rSCAN gives orthorhombic PtCuAl$_6$ in Pmmm, no. 47 (remark: doubtful: it includes the strain energy of another functional's geometry) an energy of formation of -0.3 eV/atom.